Simulation summary

Compound; Symmetry; Theory; Remark; Result; measured
lime (calcia); -; r2SCAN; -; "dE_g/dP -2.0 meV/GPa; calculated hydrostatic deformation potential of the gap (dE_g/dlnV) 0.23 eV; calculated direct-gap volume deformation potential aV 0.47 eV; B 117 GPa"; bulk modulus = 105.9 GPa (rocksalt)
KCeTe₂; R-3m; r2SCAN+rVV10; -; "dE_g/dP -12.6 meV/GPa; calculated hydrostatic deformation potential of the gap (dE_g/dlnV) 0.36 eV; calculated direct-gap volume deformation potential aV 0.36 eV; volume dependence of the magnetic moment, ∂ln m/∂ln V 0.09; B 28.7 GPa"; -
AgAsF6; P-31c; r2SCAN; -; "dE_g/dP -33.0 meV/GPa; calculated hydrostatic deformation potential of the gap (dE_g/dlnV) 0.54 eV; calculated direct-gap volume deformation potential aV 0.54 eV; B 16.3 GPa"; -
Mg₂ZnWN₄; I-42m; r2SCAN; -; "dE_g/dP 16.0 meV/GPa; calculated hydrostatic deformation potential of the gap (dE_g/dlnV) -2.27 eV; calculated direct-gap volume deformation potential aV -2.35 eV; B 142 GPa"; -
Na2Zn(PO4)(OH); P21/c; r2SCAN; -; "dE_g/dP 49.9 meV/GPa; calculated hydrostatic deformation potential of the gap (dE_g/dlnV) -2.81 eV; calculated direct-gap volume deformation potential aV -3.29 eV; B 56.3 GPa"; -
monoclinic samarium oxymolybdate; -; r2SCAN; 4f levels left out; "dE_g/dP -27.7 meV/GPa; calculated hydrostatic deformation potential of the gap (dE_g/dlnV) 3.26 eV; calculated direct-gap volume deformation potential aV 2.28 eV; B 118 GPa"; -
CoF2; P42/mnm; r2SCAN+U; -; "dE_g/dP -19.7 meV/GPa; calculated hydrostatic deformation potential of the gap (dE_g/dlnV) 2.25 eV; calculated direct-gap volume deformation potential aV 1.76 eV; volume dependence of the magnetic moment, ∂ln m/∂ln V 0.06; B 114 GPa"; bulk modulus = 102 GPa
CrTiSnO6; P42nm; r2SCAN+U; -; "dE_g/dP 5.2 meV/GPa; calculated hydrostatic deformation potential of the gap (dE_g/dlnV) -1.19 eV; calculated direct-gap volume deformation potential aV -1.30 eV; volume dependence of the magnetic moment, ∂ln m/∂ln V 0.83; B 230 GPa"; -
tavorite-type Fe(SO4)(OH); C2/c; r2SCAN+U; -; "dE_g/dP 9.3 meV/GPa; calculated hydrostatic deformation potential of the gap (dE_g/dlnV) -0.66 eV; calculated direct-gap volume deformation potential aV -0.70 eV; volume dependence of the magnetic moment, ∂ln m/∂ln V 0.04; B 70.7 GPa"; -
La₂MgZrO₆; R-3; r2SCAN; -; "dE_g/dP 4.7 meV/GPa; calculated hydrostatic deformation potential of the gap (dE_g/dlnV) -0.69 eV; calculated direct-gap volume deformation potential aV -0.61 eV; B 148 GPa"; -
Eu₃GaO₆; Cmc2₁; r2SCAN; -; "dE_g/dP 3.9 meV/GPa; calculated hydrostatic deformation potential of the gap (dE_g/dlnV) -0.52 eV; calculated direct-gap volume deformation potential aV -0.48 eV; volume dependence of the magnetic moment, ∂ln m/∂ln V 0.14; B 132 GPa"; -
SrGaO(BO₃); Pbam; r2SCAN; -; "dE_g/dP 47.6 meV/GPa; calculated hydrostatic deformation potential of the gap (dE_g/dlnV) -4.09 eV; calculated direct-gap volume deformation potential aV -4.09 eV; B 86.0 GPa"; -
SrYSe2F; P4/nmm; r2SCAN; -; "dE_g/dP -48.6 meV/GPa; calculated hydrostatic deformation potential of the gap (dE_g/dlnV) 2.81 eV; calculated direct-gap volume deformation potential aV 3.31 eV; B 57.9 GPa"; -
LiGaSnF6; P312; r2SCAN; -; "dE_g/dP -51.3 meV/GPa; calculated hydrostatic deformation potential of the gap (dE_g/dlnV) 3.37 eV; calculated direct-gap volume deformation potential aV 1.13 eV; B 65.7 GPa"; -
AcMgAgP2; P3m1; r2SCAN; -; "dE_g/dP -30.0 meV/GPa; calculated hydrostatic deformation potential of the gap (dE_g/dlnV) 2.15 eV; B 71.8 GPa"; -
GaS; R3m; r2SCAN+rVV10; -; "dE_g/dP -170 meV/GPa; calculated hydrostatic deformation potential of the gap (dE_g/dlnV) 4.87 eV; calculated direct-gap volume deformation potential aV 1.09 eV; B 28.6 GPa"; GaS (P63/mmc): bulk modulus = 37 GPa
Ag₆TeO₆ (silver orthotellurate); R-3; r2SCAN; -; "dE_g/dP 16.8 meV/GPa; calculated hydrostatic deformation potential of the gap (dE_g/dlnV) -1.13 eV; calculated direct-gap volume deformation potential aV -2.53 eV; B 67.1 GPa"; -
K2CdAu4S4; Ibam; r2SCAN; -; "dE_g/dP -102 meV/GPa; calculated hydrostatic deformation potential of the gap (dE_g/dlnV) 3.21 eV; calculated direct-gap volume deformation potential aV 1.79 eV; B 31.3 GPa"; -
Ti₂FeNiSb₂; R3m; r2SCAN; -; "dE_g/dP 6.3 meV/GPa; calculated hydrostatic deformation potential of the gap (dE_g/dlnV) -0.93 eV; calculated direct-gap volume deformation potential aV -0.76 eV; B 147 GPa"; -
BaGa₄Te₇; Pmn2₁; r2SCAN+rVV10; -; "dE_g/dP -179 meV/GPa; calculated hydrostatic deformation potential of the gap (dE_g/dlnV) 4.24 eV; calculated direct-gap volume deformation potential aV 4.17 eV; B 23.7 GPa"; -
Lu₄Zr₃O₁₂; P-1; r2SCAN; -; "dE_g/dP -1.7 meV/GPa; calculated hydrostatic deformation potential of the gap (dE_g/dlnV) 0.31 eV; calculated direct-gap volume deformation potential aV 0.19 eV; B 180 GPa"; -
Ga₂TeSeS; Cc; r2SCAN+rVV10; -; "dE_g/dP -4.6 meV/GPa; calculated hydrostatic deformation potential of the gap (dE_g/dlnV) 0.14 eV; calculated direct-gap volume deformation potential aV -0.24 eV; B 30.9 GPa"; -
NiSnF₆; R-3; r2SCAN+U; -; "dE_g/dP 2.2 meV/GPa; calculated hydrostatic deformation potential of the gap (dE_g/dlnV) -0.06 eV; calculated direct-gap volume deformation potential aV 0.21 eV; volume dependence of the magnetic moment, ∂ln m/∂ln V -0.03; B 26.2 GPa"; -
Ba₄GeSi; R-3m; r2SCAN; -; "dE_g/dP -37.7 meV/GPa; calculated hydrostatic deformation potential of the gap (dE_g/dlnV) 0.84 eV; calculated direct-gap volume deformation potential aV 0.84 eV; B 22.3 GPa"; -
ScPS₄ (scandium thiophosphate); P-1; r2SCAN+rVV10; -; "dE_g/dP -81.6 meV/GPa; calculated hydrostatic deformation potential of the gap (dE_g/dlnV) 1.68 eV; calculated direct-gap volume deformation potential aV 1.72 eV; B 20.6 GPa"; -
Sr2Ca2P2O; I4/mmm; r2SCAN; -; "dE_g/dP -30.4 meV/GPa; calculated hydrostatic deformation potential of the gap (dE_g/dlnV) 1.86 eV; calculated direct-gap volume deformation potential aV 1.86 eV; B 61.2 GPa"; -
Ni2Mn3O8; C2/m; r2SCAN+U; -; "dE_g/dP 14.2 meV/GPa; calculated hydrostatic deformation potential of the gap (dE_g/dlnV) -2.08 eV; calculated direct-gap volume deformation potential aV -2.55 eV; volume dependence of the magnetic moment, ∂ln m/∂ln V 0.43; B 146 GPa"; -
SrCaCrF₇; Pnma; r2SCAN+U; -; "dE_g/dP 13.1 meV/GPa; calculated hydrostatic deformation potential of the gap (dE_g/dlnV) -0.90 eV; calculated direct-gap volume deformation potential aV -0.86 eV; volume dependence of the magnetic moment, ∂ln m/∂ln V 0.03; B 68.3 GPa"; -
MgCr₅S₈; I-4m2; r2SCAN; -; "dE_g/dP 32.1 meV/GPa; calculated hydrostatic deformation potential of the gap (dE_g/dlnV) -2.67 eV; calculated direct-gap volume deformation potential aV -2.31 eV; volume dependence of the magnetic moment, ∂ln m/∂ln V 0.31; B 83.1 GPa"; -
C5H12AlN; P21/c; r2SCAN+rVV10; -; "dE_g/dP -235 meV/GPa; calculated hydrostatic deformation potential of the gap (dE_g/dlnV) 2.14 eV; calculated direct-gap volume deformation potential aV 1.59 eV; B 9.1 GPa"; -
TiGeSe₆; C2/m; r2SCAN+rVV10; -; "dE_g/dP -30.7 meV/GPa; calculated hydrostatic deformation potential of the gap (dE_g/dlnV) 0.78 eV; calculated direct-gap volume deformation potential aV 1.85 eV; B 25.4 GPa"; -
Sr3Zr2Nb2O12; R-3m; r2SCAN; -; "dE_g/dP 13.9 meV/GPa; calculated hydrostatic deformation potential of the gap (dE_g/dlnV) -2.51 eV; calculated direct-gap volume deformation potential aV -2.51 eV; B 180 GPa"; -